First-principles data

Compound	Symmetry	Case	Theory	Result
MgZrN2	I41/amd	(101) surface, 16.0 Å film	TM	computed band gap Eg 1.07 eV
AlCu2Ni3(0001)	P-3m1	18.5 Å film	GGA-PBEsol	computed band gap Eg 0.00 eV
Ni3PdPtFe3	P4mm	Ni(Fe)^{0} (next to 4 Fe, 4 Ni and 4 Pd), 32-atom cell	HSE	density of electronic states g(E) within roughly 0.4 eV on either side of the Fermi level 0.373 states/eV per atom; degree of spin polarisation around EF -55.08 %; total magnetic moment per cell 48.71 μ_B; maximum site-projected spin moment 3.498 μ_B
VOF2	Imm2	nanosheet, 1 layer	rev-vdW-DF2	net spin moment 0.25 μ_B/atom